[HSE06@PBE] zinc-blende ZnS (F-43m), (110) surface, 7.6 Å film: calculated band gap = 3.63 eV; vs experimental value: bulk ZnS (sphalerite, F-43m): band gap = 3.6 eV
[PBE] W₃Ge₂Si₄ (#42), (010) surface, 6.9 Å slab: work function = 4.29 eV